parallel bilayer of PtS2 on GaS with its upper layer shifted 5/6 of the cell's long diagonal from AbbA AbC stacking, sites lettered from the bottom, anions in capitals, strained to a common lattice, AbbA BcA is at 1/3 | r²SCAN+rVV10 (remark: not checked against measurements) | energy relative to AbbA BcA stacking 49.65 meV per unit cell | interlayer spacing between the facing atomic planes 3.485 Å | electrostatic potential step (vacuum above minus below) -74.3 mV
parallel bilayer of HfS2 on GaS with its upper layer shifted 5/12 of the cell's long diagonal from AbbA AbC stacking, sites lettered from the bottom, anions in capitals, strained to a common lattice, AbbA BcA is at 1/3 | r²SCAN+rVV10 (remark: not checked against measurements) | energy relative to AbbA BcA stacking 8.81 meV per unit cell | interlayer spacing between the facing atomic planes 3.165 Å | electrostatic potential step (vacuum above minus below) -32.1 mV